When a (100)-oriented surface of tetragonal TaVO5 (P4/n) (slab thickness = 10.2 Å) is calculated with PBEsol, the mean distance to the nearest neighbour is 1.739 Å, the distance between the film's outermost nuclei is 9.393 Å and the shortest distance between two atoms is 1.577 Å. When a (010)-oriented surface of monoclinic Fe2Pt2Pd5 (C2/m) (slab thickness = 7.6 Å) is calculated with PBEsol, the mean distance to the nearest neighbour is 2.608 Å, the distance between the film's outermost nuclei is 5.787 Å and the shortest distance between two atoms is 2.548 Å. We ran r2SCAN on the (001) surface of Ti2NbSn (Cmcm) (4.7 Å film) and found that its mean distance to the nearest neighbour is 2.753 Å, its distance between the film's outermost nuclei is 3.288 Å and its shortest distance between two atoms is 2.679 Å. When a (100)-oriented surface of monoclinic Zr3FeCu (C2/m) (slab thickness = 11.8 Å) is calculated with r2SCAN, the mean distance to the nearest neighbour is 2.519 Å, the distance between the film's outermost nuclei is 10.72 Å and the shortest distance between two atoms is 2.290 Å. When a (110)-oriented surface of cubic neptunium monotelluride (Pm-3m) (slab thickness = 10.4 Å) is calculated with PBEsol, the mean distance to the nearest neighbour is 3.156 Å, the distance between the film's outermost nuclei is 8.198 Å and the shortest distance between two atoms is 3.095 Å. We ran r2SCAN on a (010)-oriented surface of monoclinic Pd4AuIn (C2/m) (slab thickness = 7.8 Å) and found that its mean distance to the nearest neighbour is 2.769 Å, its distance between the film's outermost nuclei is 5.857 Å and its shortest distance between two atoms is 2.753 Å. When a (100)-oriented surface of monoclinic PdAuSn6Sb2 (C2) (slab thickness = 11.6 Å) is calculated with r2SCAN, the mean distance to the nearest neighbour is 2.812 Å, the distance between the film's outermost nuclei is 9.147 Å and the shortest distance between two atoms is 2.720 Å. We ran r2SCAN on a (001)-oriented surface of orthorhombic MgScZn3 (Cmcm) (slab thickness = 8.7 Å) and found that its mean distance to the nearest neighbour is 2.645 Å, its distance between the film's outermost nuclei is 6.670 Å and its shortest distance between two atoms is 2.445 Å.